According to HSE03, tetragonal Ni3Fe3Mn2 in P4mm has a net magnetic moment μ of 2.4 μB/atom. According to LDA, orthorhombic Cr5V in Cmmm has a density of electronic states g(E) within roughly 0.2 eV on either side of the Fermi level of 0.581 states/eV per atom. At the PBEsol level, rhombohedral VTa6C7 in R-3m shows a ΔEf of -0.6 eV atom⁻¹. According to TM, Pb substituting for Sc in ScTe in P63/mmc (1 in 16) has a density of electronic states g(E) within roughly 0.4 eV on either side of the Fermi level of 0.644 states/eV per atom.